DFT results

Compound; Symmetry; Method; Result
Th6OsCl15; Im-3m; r²SCAN+rVV10; "nearest neighbours (Th–Os) 2.79 Å; nearest neighbours (Th–Cl) 2.80 Å"
hafnia (HfO2); Pmn21; r²SCAN; "electron mass (along a) 0.76 m_e; electron mass (along c) 0.92 m_e; electron mass (along b) 30 m_e"
SrCa2FeH8; P-3m1; HSE; "calculated least direct gap 4.09 eV; calculated band gap with spin-orbit coupling 3.37 eV"
Ca2Pd6ZnB; R-3m; r²SCAN; resistivity times mean free path along worst axis 26.3 ×10⁻¹⁶ Ω m²
Ti2TaMo; Immm; r²SCAN; "mean Bader charge (Ti) 0.88 e; mean Bader charge (Ta) -0.36 e; mean Bader charge (Mo) -1.39 e"
Ba2Pd3ZnSb4; P-4m2; r²SCAN+rVV10; calculated band gap 0.00 eV
lead hydroxychloride (Pb(OH)Cl); Pnma; r²SCAN; "electrons per atom (filled shells, Pb 6s) 1.9; band centre from the valence band top (filled shells, Pb 6s) -5.51 eV; electrons per atom (filled shells, Pb 6p) 1.0; band centre from the valence band top (filled shells, Pb 6p) -2.60 eV; electrons per atom (filled shells, O 2p) 4.9; band centre from the valence band top (filled shells, O 2p) -3.26 eV"
Pd8AlSb2; C2/m; r²SCAN; resistivity times mean free path along worst axis 21.3 ×10⁻¹⁶ Ω m²
Ca2TaMoO6; C2/m; r²SCAN+U shifted to the HSE06 gap; "calculated onset above band gap 0.59 eV; onset of direct absorption at 10 per μm 3.18 eV; direct absorption at 589 nm 0.00 per μm; efficiency of an ideal solar cell 0.5 μm thick by direct absorption 4.3 %"
Ca3Ni3Ga8; Immm; r²SCAN; "reflectance (450 nm) 50 %; reflectance (550 nm) 53 %; reflectance (633 nm) 56 %; reflectance (650 nm) 57 %"
Ca2Pt7Ga12; P-6; r²SCAN; "elastic constant (C11) 175 GPa; elastic constant (C12) 88.9 GPa; elastic constant (C13) 97.8 GPa; elastic constant (C33) 187 GPa; elastic constant (C44) 40.7 GPa"
ReSbO6; P21/m; r²SCAN; "energy above hull 40 meV/atom; cohesive energy 4.89 eV/atom; density 6.82 g/cm³; formation energy with spin-orbit coupling -1.487 eV/atom"
La2Au3Al4Sb; P-4m2; r²SCAN; volume 21.5 Å³ per atom
PdRuTe4; P21/c; r²SCAN; "states at the Fermi level per eV per atom of its element (Pd 4d) 0.83; states at the Fermi level per eV per atom of its element (Ru 4d) 0.98; states at the Fermi level per eV per atom of its element (Te 5s) 0.068; states at the Fermi level per eV per atom of its element (Te 5p) 0.53"
CaCo2O2(PO4)2; Fddd; r²SCAN+U; "magnetisation 0.40 T; spin polarisation at Fermi level 49 %"
KMnTiSe3; P-1; HSE; calculated band gap 1.56 eV